First-principles data

According to DFT (PBEsol), Ru randomly substituted for Ir in iridium (Fm-3m) (defect-to-lattice-site ratio 5.8:100) has a shortest Ru–Ru distance of 2.67 Å, a minimum Ru–Ir nearest-neighbor distance of 2.67 Å and a shortest Ir–Ir distance of 2.67 Å.